When Tl2PbSiS4 (Cm) is calculated with HSE, the calculated least direct gap is 1.89 eV.